DFT results

## alpha-quartz SiO2 [P3221], B on Si's site next to interstitial Na, charge +1, spin 1/2, about C1 symmetry, nucleus: Na with 6 O at 2.20 to 2.62 Å, part of the defect, 2.26 Å from the atom with the most spin
DD-PBE0 on HSE06 geometries results
remark: not fully relaxed; the isotropic part lacks core polarization
isotropic ²³Na hyperfine coupling a: -4.90 MHz
axial ²³Na hyperfine coupling b (A∥ = a + 2b): 0.97 MHz